r2SCAN predicts that Na₂O₂ in C2/m has a ΔE_f of -1.15 eV/atom. Measurements on Na2O2 (hexagonal, P-62m) find a formation enthalpy of -510 kJ/mol, or -1.32 eV/atom (298 K).
r2SCAN+rVV10 predicts that BaK₂SbH in P4/mmm has a ΔE_f of -0.73 eV/atom.
r2SCAN gives CuLa₂ in I4/mmm a ΔE_f of -0.06 eV/atom.
r2SCAN+rVV10 gives PdCs₃ClF₄ in Imm2 a ΔE_f of -2.33 eV/atom.